At the r2SCAN level, Tl3BS3 (space group P2_1/m, monoclinic) shows a me* of 0.36 m0. According to r2SCAN, In4AsS3 (space group I4/mmm, tetragonal) (remark: metallic, and in good metals electrons carry most of the heat) has a B/G ratio of 2.36, a compressional wave velocity of 4.29 km/s, a sound velocity vT (shear mode) of 2.23 km/s, an average acoustic velocity of 2.50 km/s, a Debye temperature TD of 264 K and a minimum lattice thermal conductivity of 0.61 W/m·K. According to r2SCAN+rVV10, Tl2CmP2S7 (space group C2/m) has a m*_DOS (electrons) of 1.8 m0, an effective density of states in the conduction band at 300 K of 5.9e+19 cm⁻³, an energy offset of the next same-spin conduction band of 0.06 eV, a hole eff. mass of 1.2 m0, a density-of-states mass md* for holes of 2.7 m0 and a hole effective density of states (Nv) at 300 K of 1.1e+20 cm⁻³. At the r2SCAN level, CaCuSeF (space group P4/nmm, tetragonal) shows an electron effective mass in the ab plane of 0.28 m0 and an effective mass of electrons along the crystallographic c axis of 0.43 m0. At the r2SCAN level, BaAl(PO4)2 (space group P-3m1) shows a theoretical total gap width in the non-metallic spin channel of 6.61 eV. According to r2SCAN+rVV10, NaTl2SbCl6 (space group P2_1/c, monoclinic) has a Cl 3p orbital occupancy per atom of 5.5 and an occupied Cl 3p band centre relative to the VBM of -2.22 eV. According to r2SCAN, TiCrMn (space group Imma, orthorhombic) has a ρλ along the worst axis of 16.3 ×10⁻¹⁶ Ω m² and a transport spin polarization of -3 %. At the r2SCAN level, Ca2HfNbAs4 (space group P2/m, monoclinic) shows an average QTAIM atomic volume of Ca of 13.5 Å3, an average QTAIM atomic volume of Hf of 14.2 Å3, an average QTAIM atomic volume of Nb of 15.3 Å3 and an average QTAIM atomic volume of As of 29.8 Å3.